Compound & Case & Method & Remark & Result \\
\hline
bare (110) facet of GaP & etch step (*P)2(*PH)GaCl → the surface without it + GaCl(g) (GaCl leaving; once the site has reacted with 1 HCl), 1.25 nm² surface cell & rev-vdW-DF2//r2SCAN+rVV10 & not checked against measurements & E_rxn to the isolated products 2.52 eV; reaction energy of the product desorption step 0.98 eV \\
a-MgAl₂O₄ & reaction Al-O + HF → Al-F + H-O of one molecule with one Al-O bond, at one 1.75 Å bond selected for low product energy, attacked Al coordinated by 4 O, leaving O by 2 Al and 1 Mg, its other bonds at 96° and 132° to the breaking bond & r2SCAN+rVV10 & this method missed its lab check on reaction energies; a learned potential made the glass; other bonds change too; the search is unsure in glasses with a metal; the molecule falls apart with no barrier; the attacked bond doesn't fully break; includes a lasting rearrangement of the glass & ΔrE relative to the infinitely separated molecule and glass, negative if exoergic -2.19 eV \\
scission of surface-bound Ni(C₂H₄)Cl into surface-bound NiCl and C₂H₄ on Ni(111) & - & optB88-vdW//rev-vdW-DF2 & this method puts whole depositions too far uphill & energy change of the surface reaction, each species adsorbed on its own 0.38 eV \\
reaction Si3H8* → SiH3SiH2* + SiH3* on Si-terminated MnP-type RhSi(011) (axes b < a < c) precovered with 4.4 CH2CHCH2 per nm² & surface cell area 1.58 nm² & r2SCAN+rVV10//rev-vdW-DF2 & not checked against measurements; the layer rearranges into a higher form than its reference, and a lower one may exist & energy change of the surface reaction, each species adsorbed on its own -1.63 eV \\